Calculated properties

[DFT-PBE] ordered Sn0.5Ge0.5Sb2Te3Se, freestanding sheet: valence band maximum below the vacuum level = 4.80 eV
[DFT-PBEsol] Zn6SeTe5 in C2, (100) surface, 12.7 Å film: average nearest-neighbor distance = 2.534 Å, distance between the top and bottom atomic planes of the slab = 11.03 Å, shortest nearest-neighbor distance = 2.399 Å
[DFT (LDA)] (001)-oriented monoclinic W3GeSi5 surface in C2, 6.6 Å film: E_vac − EF = 4.59 eV
[DFT-HSE06] monoclinic HfSnS4 (hafnium tin sulfide) in C2/m, freestanding sheet, 2 layers: valence band maximum below the vacuum level = 7.18 eV
[LAK] monoclinic Si5C3 in Pm, neutral vacant C site (site 2 of 3), 32-atom cell: DOS within ~0.4 eV of EF = 0.096 states/eV per atom
[rev-vdW-DF2] trigonal GeBi2Sb2Te7 in P3m1, Br at the Te position (site 5 of 7), 1 in 21 (remark: doubtful): ΔE_sub = -0.36 eV
[PW91] (001)-oriented monoclinic Pb2P2S7 surface in C2, 7.3 Å film: valence band maximum below the vacuum level = 5.78 eV
[PBE+D4] orthorhombic In2Ga4P3Sb3 in Pmm2, neutral interstitial O, 24-atom cell: DOS within ~0.4 eV of EF = 0.044 states/eV per atom
[DFT-PBE] (11-20)-oriented trigonal ordered Cd0.5Zn0.5S surface in P3m1, 5.9 Å film: calculated energy gap = 2.23 eV
[DFT-PBE] Sc4InN5 in R-3m, O substituting for N (site 3 of 3), 6.67% O: unit cell dimension a = 3.223 Å, lattice constant c = 39.24 Å, average distance from the dopant site to its 6 nearest neighbors = 2.308 Å, relative change in volume per atom = -0.269 %
[PET-OMat-S (machine-learned potential)] orthorhombic RuCo3Ni2 intermetallic in Pmmm: lowest ω_opt(Γ) (< 0 if imaginary) = 92.76 1/cm
[DFT-PBEsol] trigonal SnO2 (tin oxide) in P3221, (0001) surface, 6.4 Å film: valence band maximum below the vacuum level = 8.05 eV [experiment: SnO2 (P42/mnm): ionisation energy = 7.9 eV]
[r2SCAN+rVV10] monoclinic CoC2N2S2 in C2/m, neutral C-on-Co antisite defect, 28-atom cell, from the pure elements (remark: doubtful): defect formation energy = 5.19 eV
[SevenNet-0+D3(BJ) (machine-learned potential)] tetragonal Ca3BN3 in P4/mmm, neutral vacant N site (5-fold site), 28-atom cell, from the pure elements: defect formation energy = 3.61 eV
[DFT-r2SCAN] rhombohedral ordered MgGa0.5Al1.5O4 in R-3m: calculated energy gap = 5.24 eV
[DFT-r2SCAN] hexagonal ThCd3 intermetallic in P63/mmc, (0001) surface, 4.9 Å film: E_vac − EF = 3.91 eV
[DFT-PBE] TiW in Cmmm, (010) surface, 13.7 Å film: DOS within ~0.2 eV of EF = 1.495 states/eV per atom
[r2SCAN+D3(BJ)] hexagonal Ca3Ag3AsP2 in P-62m: volume = 19.9 Å³ per atom
[SevenNet-l3i5 (machine-learned potential)] triclinic TiGeSi2N4O2 in P1: volume = 13.7 Å³ per atom
[DFT-PBEsol] trigonal ordered Sn0.375Ge0.625 in P3m1, neutral vacant Sn site (site 1 of 3), 32-atom cell (remark: doubtful): total spin magnetic moment of the cell = 0.000 μB
[PET-OMat-S (machine-learned potential)] (11-20)-oriented rhombohedral CdGa4As4S surface in R3m, 8.0 Å film: surface energy per unit area = 0.49 J/m^2
[DFT-PBEsol] cubic Ta6Ni16Si7 (tantalum nickel silicide) in Fm-3m: unit cell dimension a = 11.12 Å [experiment: a = 11.215 Å (Th6Mn23 type (G phase))]
[HSE03] Be4Se3S in P-43m, Br substituting for S, 1 in 4 (remark: doubtful): total spin magnetic moment of the cell = 0.250 μB, maximum spin magnetic moment on a single atom = 0.014 μB
[DFT-PBEsol] TiNbSi4 in F222, (110) surface, 8.3 Å film: surface energy per unit area = 2.66 J/m^2
[DFT-PBE] rhombohedral PbSnSTe in R3m (remark: without LO-TO splitting): ω_max(Γ) = 160 1/cm
[DFT-PBEsol] monoclinic ordered PbSn2Se1.5Te1.5 in P2/m, In at the Sn position (site 2 of 2), 1 in 8: ΔE_sub = 0.15 eV
[DFT-PBEsol] L12 NbCo3, Ta at the Nb position, 1 in 8: unit cell dimension a = 3.584 Å, average distance from the dopant site to its 12 nearest neighbors = 2.536 Å, relative change in volume per atom = 0.065 %
[r2SCAN+D3(BJ)] tetragonal ZrOS in P4/nmm, (100) surface, 14.4 Å film: calculated minimum direct band gap = 1.630 eV
[DFT-PBE] monoclinic ordered NiGe0.5Si0.5 in P21/m: unit cell dimension a = 5.289 Å, unit-cell parameter b = 3.408 Å, lattice constant c = 5.766 Å
[DFT (LDA)] InN in F-43m, neutral O interstitial, 32-atom cell: calculated gap between the highest occupied and lowest unoccupied levels = 0.000 eV
[DFT-PBEsol] cubic CoCu2 intermetallic in Fm-3m, (110) surface, 7.8 Å film: calculated energy gap = 0.00 eV
[PW91] rhombohedral ordered CdSe0.25Te0.75 in R3m: calculated largest gap near EF = 0.464 eV, calculated gap between the highest occupied and lowest unoccupied levels = 0.464 eV